DFT results

InNb<sub>4</sub>C<sub>2</sub>P (space group No. 187) by GGA-PBEsol -> energy of formation -0.72 eV/atom
Pt<sub>2</sub>B (space group No. 225) by PET-OMat-S (machine-learned potential) -> energy of formation -0.22 eV/atom